Calculated properties

PbGe<sub>5</sub>Se<sub>8</sub> [C2/m]
functional: r2SCAN+rVV10
mean Ge-site bond distance (CN = 6): 2.724 Å